First-principles data

Q: What does r2SCAN, from the optical spectrum give for Mg4Pt5ZnGe5 (I-4)?
A: The plasma energy of the free electrons is 6.24 eV.

Task: estimate the r2SCAN+rVV10, from the optical spectrum result for Ca₂HgN (P-3m1).
Answer: plasma energy of the free electrons 4.56 eV